Simulation summary

hybrid DFT (HSE06) predicts that ditungsten nitride (W2N) (#194) (remark: without LO-TO splitting) has a highest optical phonon frequency at Γ of 603 cm^-1.
PET-OMat-S+D3(BJ) (machine-learned potential) gives Mg2SCl2 (#166) (remark: without LO-TO splitting) a highest optical phonon frequency at Γ of 384 cm^-1.